According to r²SCAN, MnNiGa (space group P63/mmc, no. 194) (remark: doubtful) has a formation energy of -0.38 eV/atom.
According to MACE-MPA-0 (machine-learned potential), SrLiP (space group P63/mmc, no. 194) has a volume of 22.4 Å³/atom.
At the WC level, La2IrIn8 (space group P4/mmm) shows a density of states within about 0.4 eV of the Fermi level of 0.424 states/eV per atom.
At the GGA-PBEsol level, Hf3TiO2 (space group C2/m) (remark: without LO-TO splitting) shows a highest zone-center phonon frequency of 474 cm-1.
According to GGA-PBEsol, Lu3AlO (space group Pm-3m) has a density of 10.00 g/cm³, a mean distance to the nearest neighbour of 2.464 Å, a lattice constant a of 4.551 Å and a mean distance from the Lu site to its 2 nearest neighbours of 2.276 Å.
At the LDA level, MgSn2Br6 (space group C2/m, no. 12) shows a volume of 27.9 Å³/atom.
According to vdW-DF3-opt1, Si2SO3 (space group C2, no. 5) (C2 atomic arrangement with 38% mixed pairs) (remark: doubtful: it includes the strain energy of another functional's geometry) has an energy relative to the C2 order with 54% unlike pairs of -22.99 meV/atom.
According to mBEEF, Co5Al4 (space group I4/mmm, no. 139) (under biaxial strain of -4.5% in the (001) plane) has a density of states within about 0.2 eV of the Fermi level of 0.442 states/eV per atom, a spin polarisation near the Fermi level of 3.17 % and a largest spin moment on one atom of 1.325 μB.
At the MEAM (force field) level, Fe3CoMnNi (space group P4mm, no. 99) (+1.6% equibiaxial strain in (001), other strain components zero) shows an energy relative to the unstrained cell of 6.511 meV/atom and a mean in-plane stress, positive in tension of 5.346 GPa.
According to BLYP, diiron carbide (space group I4/mcm, no. 140) (P = 8 GPa) has a density of states within about 0.2 eV of the Fermi level of 0.813 states/eV per atom, a spin polarisation near the Fermi level of -32.63 % and a largest spin moment on one atom of 1.686 μB.
According to GGA-PBEsol, WCu12 (space group Im-3) has a density of 9.785 g/cm³, a mean distance to the nearest neighbour of 2.494 Å, a lattice constant a of 6.848 Å and a mean distance from the Cu site to its 11 nearest neighbours of 2.565 Å.
According to LDA, SrGe2Br6 (space group C2/m, no. 12) has a volume of 29.6 Å³/atom.
According to r²SCAN, 4H-zinc sulfide (under biaxial strain of +1% in the (11-20) plane) has an onset of strong absorption (10 per μm) of 4.140 eV, a reflectance at 589 nm of 18.22 %, a refractive index at 589 nm of 2.489, an extinction coefficient at 589 nm of 0.000, a refractive index at 193 nm of 2.948 and an extinction coefficient at 193 nm of 1.948. Experiment gives unstrained ZnS (phase not stated) a refractive index of 2.356 (298 K).
According to r2SCAN+rVV10, C7H8S (space group P21, no. 4) has a volume of 10.2 Å³/atom.
At the MACE-MPA-0 (machine-learned potential) level, Ba2AgAl (space group R3m) shows a volume of 44.0 Å³/atom.
According to HISS, C5H5NS3 (space group P-1, no. 2) has a calculated smallest direct gap of 2.853 eV and a hole mass (harmonic mean over directions) of 2.452 m_e.